DFT results

When Cr2O3S3 (space group Cmmm) is calculated with PBEsol, the formation energy is -0.73 eV/atom.